{"formula": "cubic perovskite RbPaO3", "xc": "AMSET (on r²SCAN's bands)", "electron drift mobility in the photodiode [cm² V⁻¹ s⁻¹]": 2.2, "mobility μ_p of holes in the photodiode material [cm² V⁻¹ s⁻¹]": 58.4}
{"formula": "PbTe3", "sg": "P21/m, monoclinic", "xc": "AMSET (on r²SCAN's bands)", "electron drift mobility in the photodiode [cm² V⁻¹ s⁻¹]": 280.0, "mobility μ_p of holes in the photodiode material [cm² V⁻¹ s⁻¹]": 409.1}
{"formula": "BaSr2O3", "sg": "Immm, orthorhombic", "case": "wavelength: 248, thickness: 2000, diameter: 80, bias: 5, gap: HSE06, bands: semilocal", "xc": "AMSET (on r²SCAN's bands)", "electron drift mobility in the photodiode [cm² V⁻¹ s⁻¹]": 28.5, "mobility μ_p of holes in the photodiode material [cm² V⁻¹ s⁻¹]": 6.3}